DFT results

NiFeMn (P3m1, no. 156) was studied in SevenNet-l3i5 (machine-learned potential), where its formation energy per atom equals -0.01 eV per atom. ordered In0.8Al0.2As (Cm, no. 8) was studied in PBE, where its lattice parameter a equals 7.444 Å, its b-axis length equals 4.330 Å, its c lattice constant equals 17.79 Å, its crystal density equals 5.032 g/cm3, its nearest-neighbor distance averaged over all atoms equals 2.616 Å and its average distance from In to its 4 nearest neighbors equals 2.664 Å. Within r2SCAN, potassium thioantimonate (I-43m, no. 217) is found to have a mean electronic dielectric constant ε∞ of 3.682, a static refractive index n(0) averaged over directions of 1.919 and a ne − no of 0.000. Within SevenNet-0 (machine-learned potential), ordered In0.5Al0.5GaO3 (Cm, no. 8) is found to have an atomic volume of 11.5 Å3/atom.